Computed values

| Crystal | Space group | Case | Method | Remark | Result |
|---|---|---|---|---|---|
| HfZrW2Mo2 | Imm2 | +1.5% biaxial strain in the (001) plane | PBEsol | - | density of states within about 0.2 eV of the Fermi level 0.495 states/eV per atom; energy relative to the unstrained cell 7.124 meV/atom; mean in-plane stress, positive in tension 4.251 GPa |
| trigonal Al₂Cu | #164 | (112̄0) biaxial strain, ε = +3% | PBE | - | density of states within about 0.2 eV of the Fermi level 0.255 states/eV per atom; mean Fermi velocity 10.38 10⁵ m/s; energy relative to the unstrained cell 14.46 meV/atom; mean in-plane stress, positive in tension 4.946 GPa |
| orthorhombic Au₂AgIn | #25 | - | PBEsol | - | density of states within about 0.2 eV of the Fermi level 0.263 states/eV per atom; mean Fermi velocity 11.53 10⁵ m/s |
| trigonal Sn₃SSe₅ | #156 | cell parameters taken from Pt₃SSe₅ | rev-vdW-DF2 | - | density of states within about 0.2 eV of the Fermi level 0.254 states/eV per atom |
| Ta2Nb3C5 | P-6m2 | on the lattice of Ta2Nb3N5 | PBEsol | - | density of states within about 0.2 eV of the Fermi level 0.732 states/eV per atom |
| trigonal Li₃Ag₃PAs | #156 | +1% uniaxial deformation along [0001], cell otherwise fixed | PBE | - | density of states within about 0.2 eV of the Fermi level 0.042 states/eV per atom |
| orthorhombic NbW₂Mo | #35 | (010) biaxial strain, ε = -3% | MS2 | - | density of states within about 0.2 eV of the Fermi level 0.423 states/eV per atom; mean Fermi velocity 7.697 10⁵ m/s |
| rhombohedral antimony | - | (0001) biaxial strain, ε = -1.2% | PBE | doubtful: the k-mesh, or the interpolation on it, may be too coarse | density of states within about 0.2 eV of the Fermi level 0.119 states/eV per atom |
| HfVNb2N4 | P2/m | - | PBEsol | - | density of states within about 0.2 eV of the Fermi level 0.540 states/eV per atom; spin polarisation near the Fermi level 12.72 %; largest spin moment on one atom 0.591 μB |
| Ga4C | P-43m | at 2 GPa | RPBE | - | density of states within about 0.2 eV of the Fermi level 0.322 states/eV per atom |
| tetragonal tungsten diphosphide | #139 | - | PBE+D3(BJ) | - | density of states within about 0.2 eV of the Fermi level 0.548 states/eV per atom; mean Fermi velocity 6.844 10⁵ m/s |
| rhombohedral Hf₂V₃N₅ | #166 | (0001) biaxial strain, ε = -0.8% | PBEsol | - | density of states within about 0.2 eV of the Fermi level 0.638 states/eV per atom; mean in-plane stress, positive in tension -4.139 GPa |
| hexagonal Ti₃Co₃Ge₂Si | #174 | at a pressure of 12 GPa | LDA (VWN) | - | density of states within about 0.2 eV of the Fermi level 0.733 states/eV per atom |
| orthorhombic gallium | #64 | uniaxial [010] strain of -2% | LDA | - | density of states within about 0.2 eV of the Fermi level 0.235 states/eV per atom; mean Fermi velocity 7.966 10⁵ m/s; energy relative to the unstrained cell 2.759 meV/atom; uniaxial stress, positive in tension -1.931 GPa |
| cubic Ca₂TiReO₆ | #225 | - | revTPSS | - | density of states within about 0.2 eV of the Fermi level 0.407 states/eV per atom |
| RuNi | R-3m | +1.5% biaxial strain in the (0001) plane, other dimensions held | AM05 | - | density of states within about 0.2 eV of the Fermi level 1.474 states/eV per atom; mean Fermi velocity 3.411 10⁵ m/s |
| LiCdAuSn | F-43m | on the lattice of LiMgAuSn | WC | - | density of states within about 0.2 eV of the Fermi level 0.237 states/eV per atom; mean Fermi velocity 10.41 10⁵ m/s |
| trigonal TaWS₂Se₂ | #156 | at a pressure of 4 GPa | LDA (VWN) | - | density of states within about 0.2 eV of the Fermi level 0.441 states/eV per atom |
| PrTiO2S | P4/mmm | - | r2SCAN | not the ground state | density of states within about 0.2 eV of the Fermi level 0.781 states/eV per atom; spin polarisation near the Fermi level 66.05 %; largest spin moment on one atom 2.172 μB |
| hexagonal WMoP₂I₂ | #187 | at a pressure of 4 GPa | PBE+D3(BJ) | - | density of states within about 0.2 eV of the Fermi level 0.504 states/eV per atom |
| InGa2N2Sb | Imm2 | +2% biaxial strain in the (001) plane | PBEsol | - | density of states within about 0.2 eV of the Fermi level 0.203 states/eV per atom; mean in-plane stress, positive in tension 2.729 GPa |
| cubic tungsten phosphide | #225 | - | PW91 | - | density of states within about 0.2 eV of the Fermi level 1.121 states/eV per atom; mean Fermi velocity 4.952 10⁵ m/s; energy relative to the WC type structure 798.7 meV/atom |
| Ba2TiNbO6 | P4/mmm | at 2.5 GPa | PBEsol | - | density of states within about 0.2 eV of the Fermi level 0.194 states/eV per atom |
| hexagonal Zr₃Co₃Ge₂Si | #174 | cell parameters taken from Ti₃Co₃Ge₂Si | PBEsol | - | density of states within about 0.2 eV of the Fermi level 0.623 states/eV per atom |
| rhombohedral HfNb₄C₂N₃ | #160 | (0001) biaxial strain, ε = -0.8% | r2SCAN+rVV10 | - | density of states within about 0.2 eV of the Fermi level 0.302 states/eV per atom |
| RuRh | P-6m2 | - | LDA | - | density of states within about 0.2 eV of the Fermi level 1.074 states/eV per atom; mean Fermi velocity 4.759 10⁵ m/s |
| cubic MgHgBi | #216 | - | PBEsol | - | density of states within about 0.2 eV of the Fermi level 0.596 states/eV per atom |
| RuOCl2 | - | sheet, +2% biaxial strain in its plane | PBEsol | - | density of states within about 0.2 eV of the Fermi level 0.288 states/eV per atom |
| tetragonal TlGaBi₂ | #123 | (001) biaxial strain, ε = -1% | optB86b-vdW | doubtful | density of states within about 0.2 eV of the Fermi level 0.450 states/eV per atom; mean Fermi velocity 6.300 10⁵ m/s |
| cubic InRh | #221 | cell parameters taken from MgRh | PBEsol | - | density of states within about 0.2 eV of the Fermi level 0.501 states/eV per atom; mean Fermi velocity 4.155 10⁵ m/s |
| C15 CaPd₂ | - | at a pressure of 1.5 GPa | r2SCAN | - | density of states within about 0.2 eV of the Fermi level 0.497 states/eV per atom |
| trigonal PbSi₃C₂Ge₂ | #156 | - | PBEsol | - | density of states within about 0.2 eV of the Fermi level 0.174 states/eV per atom |